DFT results

pristine (-111) facet of monoclinic-phase HfO2, ordered monolayer of the alcohol C18H38O (R-OH → RO* + H*, R = octadecyl, H* on a surface anion), 4.58 × 10¹⁴ molecules/cm², 2 per cell; rev-vdW-DF2 (remark: this kind of calculation missed its lab check; protons moved, so the layer isn't quite the equation's product); coating thickness t (highest atom of the surface before coating to highest atom of the monolayer, H ignored): 18.4 angstrom
bare (0001) surface of α-Al2O3, ordered monolayer of the thiol C2H6S (R-SH → RS* + H*, R = ethyl, H* on a surface anion), 3.41 × 10¹⁴ molecules/cm², 2 per cell; rev-vdW-DF2 (remark: this kind of calculation missed its lab check); coating thickness t (highest atom of the surface before coating to highest atom of the monolayer, H ignored): 3.8 angstrom